## ReOs$_3$Ir$_3$ (P6$_3$/m), (12-30) facet
r2SCAN results
workfunction: 5.22 eV

## TiTaAl$_2$ (I4/mmm), (112) facet
PBEsol results
workfunction: 4.55 eV

## ScThN$_2$ (R-3m), (10-14) facet
r2SCAN results
workfunction: 1.91 eV

## TiC (P63/mmc), (10-12) surface
r2SCAN results
workfunction: 3.24 eV
observed: TiC (Fm-3m): work function 3.35 eV (effective Richardson value, thermionic emission)

## HfNi$_3$ (I4/mmm), (100) facet, nonmagnetic calculation
r2SCAN results
workfunction: 4.28 eV

## Y5As4Te (Immm), (001) surface
r²SCAN+rVV10 results
workfunction: 3.13 eV

## Ni4GaP (Pmc21), (010) surface, no spin
r2SCAN results
workfunction: 4.55 eV

## KIrTe$_3$ (P2$_1$/m), (100) facet
r²SCAN+rVV10 results
workfunction: 4.44 eV

## Ba$_9$Pd$_6$O$_2$ (R-3), (10-11) facet
r2SCAN results
workfunction: 2.36 eV

## YRh$_3$ (R-3m), (11-26) facet
r2SCAN results
workfunction: 4.09 eV

## RbCuSi$_2$ (Fd-3m), (110) facet
r2SCAN results
workfunction: 2.61 eV

## Lu$_2$CuAl$_3$ (R-3m), (21-31) facet
r2SCAN results
workfunction: 3.60 eV

## ZrCo$_2$Al$_5$ (I4/mmm), (101) facet
r2SCAN results
workfunction: 4.54 eV

## Zr3As (P42/n), (120) surface
r2SCAN results
workfunction: 3.53 eV

## Hf$_3$Sn$_2$C$_2$ (R-3m), (0001) facet
r2SCAN results
workfunction: 5.12 eV

## monoclinic cobalt monogermanide (C2/m), (110) facet, nonmagnetic calculation
RPBE results
workfunction: 4.57 eV

## Ti$_{13}$Se$_{12}$S$_{14}$ (P-3m1), (0001) facet
r²SCAN+rVV10 results
workfunction: 6.23 eV

## Cs$_3$W$_2$Si$_2$N$_8$ (I-42d), (102) facet
r2SCAN results
workfunction: 4.07 eV

## Rh$_2$Ir$_2$Si$_3$Sb (P2$_1$/c), (100) facet
r2SCAN results
workfunction: 4.74 eV

## RbW$_2$O$_6$ (Pmma), (100) facet
r2SCAN results
workfunction: 2.97 eV

## HfAl$_2$Ge$_2$ (P-3m1), (01-11) facet
r2SCAN results
workfunction: 4.26 eV

## WPt$_2$ (Immm), (013) facet
r2SCAN results
workfunction: 5.26 eV

## CoNiB (P4/mbm), (101) facet
r2SCAN results
workfunction: 4.66 eV

## Y2ThNi2 (C2/m), (20-3) surface
r2SCAN results
workfunction: 2.88 eV

## Th$_2$BeGa$_2$Si$_3$ (P6$_3$/mmc), (0001) facet
r2SCAN results
workfunction: 4.64 eV

## Ba2Sc8Ir5Pd3 (I4/mmm), (001) surface
PBEsol results
workfunction: 2.36 eV

## Ru$_2$GaAl (Fm-3m), (210) facet
r2SCAN results
workfunction: 4.40 eV

## Y$_4$Hf$_5$N$_{10}$ (C2/m), (510) facet
r2SCAN results
workfunction: 2.09 eV

## MgPt$_4$Sn (I4/mmm), (001) facet
PBEsol results
workfunction: 4.03 eV

## ZrGa$_3$ (I4/mmm), (114) facet
r2SCAN results
workfunction: 4.21 eV

## PdSn$_2$ (I4/mcm), (211) facet
r2SCAN results
workfunction: 4.39 eV

## YScCu$_2$ (Fm-3m), (110) facet
r2SCAN results
workfunction: 3.31 eV